| crystal | symmetry | functional | mean distance from Pd to its 4 nearest neighbours [Å] |
|---|---|---|---|
| FeCoPd2B4 | Pm | LDA | 2.236 |